Task: estimate the HSE06 result for N on O's site next to S on O's site in wurtzite ZnO (space group P63mc) (in its lowest form at each charge) (remark: its two charges lie on unlike sites or axes; not checked against measurements).
Answer: (0/-1) charge transition level above the VBM at -1.5% hydrostatic volume change 1.673 eV, (0/-1) charge transition level above the VBM at +1.5% hydrostatic volume change 1.673 eV, thermodynamic transition level ε(0/-1) relative to the valence band maximum under -2% biaxial strain in the (001) plane 1.601 eV, thermodynamic transition level ε(0/-1) relative to the valence band maximum under +2% biaxial strain in the (001) plane 1.743 eV, Fermi level above E_V at which the stable charge state changes between 0 and -1, for the lowest-energy defect orientation at -1% strain under uniaxial stress along [100] 1.646 eV and Fermi level above E_V at which the stable charge state changes between 0 and -1, for the lowest-energy defect orientation at +1% strain under uniaxial stress along [100] 1.667 eV

Task: estimate the r2SCAN result for germanium-doped cubic BN (space group F-43m), 3.12% N-site substitution, 2.7×10²¹ cm⁻³ (regular array of uncharged dopant atoms, r2SCAN-optimized cell of the undoped host, site point group 3m, spin-orbit effects omitted) (remark: not checked against measurements; another form is close in energy, and other methods may prefer it).
Answer: theoretical second-lowest majority-spin in-gap impurity band, mean energy above the VBM 1.94 eV, theoretical second-lowest majority-spin gap impurity band minimum relative to the VBM 1.77 eV, theoretical maximum energy of the second-lowest majority-spin in-gap impurity band above the VBM 2.18 eV, filling of the second-lowest spin-majority impurity band within the gap 100 %, share on Ge of the second-lowest majority-spin impurity band in the gap 33 % and fraction of the second-lowest majority-spin in-gap impurity band localized on the neighbors of Ge 27 %

Q: What does r2SCAN+rVV10 give for the band of the O-H stretch of hydrogen-bonded OH bonded to two Hf (the higher in wavenumber of 2 such; one mode per cell) at the reacting site after the step O-H* + Si2Cl6 → O-Si(SiCl3)Cl2* + HCl (SiCl3 = trichlorosilyl) on hydroxylated monoclinic HfO2(-111), with 2.3 terminal OH and 2.3 bridging OH per nm² (1.3 nm² cell) (remark: such values missed their lab check in r2SCAN+rVV10; the product may have lower forms; rough for a hydrogen-bonded group)?
A: The Morse-estimated fundamental ν_01 is 3253 cm⁻¹.

Q: What does r2SCAN-D4/SMD//B3LYP-D4 give for the aqueous cleavage of the Si-Si bond of SiH(OSiH3)(SiH3)-SiH3 (a cluster model of silicon's native oxide) by OH⁻ with N(CH3)4⁺ (3 extra explicit H2O, [preassociated etchant] = 1 M, associative mechanism) (remark: this method missed its lab check; in ωB97M-V/SMD it lies below a neighboring minimum, so is no barrier from that side)?
A: The G(TS1) − G(separated reactants) for Si–O bond formation with H transfer at 25 °C is 23.7 kJ/mol and the free energy of the H-transfer transition state TS3 relative to the isolated reactants at 25 °C is -10.5 kJ/mol.

Task: estimate the HSE06 on r2SCAN geometries result for a Ga atom (bonded to 4 O; 3.32 Å from the defect) at an O vacancy holding two H (charge +2; as one H on metal and a hydroxyl; the missing O was bonded to 2 Ga and 1 Zn; nearest metals Ga at 1.7 Å, Zn at 2.0 Å, Ga at 2.9 Å, Zn at 3.0 Å and Ga at 3.3 Å) in amorphous GaZnO_x (Ga/Zn = 1/5) (remark: such values missed their lab check; a learned potential made the glass).
Answer: NQCC C_Q for Ga-71 -23.6 MHz

Q: What does r2SCAN give for BeTe (space group F4̄3m) (shear plane (111), shear direction [11̄0], remaining stresses zero)?
A: The normal strain ε_n across the shear plane at γ = 38.5% is 1.5 % and the normal strain ε_n across the shear plane at γ = 40.2% is 2.1 %.

Q: What does PBEsol give for the band of the umbrella of CH3 bonded to Al (the higher in wavenumber of 2 such; one mode per cell) at the reacting site before the step AlMe2* → AlMe* + Me* (earlier: AlMe3 monomer dissociates at its bond to Me) on pristine amorphous InGaZnO₄ (computational cell 1.2 nm² in area) (remark: not checked against measurements; one small patch, and a learned potential made the glass; rough, from few k-points)?
A: The IR band intensity per simulation cell (sum over both field directions parallel to the surface) is 2.1 km/mol.

Q: What does ωB97M-V/C-PCM//B3LYP-D4 give for H₃PO₄-mediated hydrolytic cleavage of the Si–Si bond of the silicon model cluster Si(SiH₃)₃-SiH₃ in water (with 3 extra explicit water molecules and 1 M etchant, via an associative route) (remark: this method missed its lab check)?
A: The overall free-energy barrier ΔG‡ (25 °C, largest climb from the reactants or any earlier minimum) is 189.0 kJ/mol and the common logarithm of the transition-state theory (TST) rate per bond per second in 1 molar etchant at 25 °C is -20.3.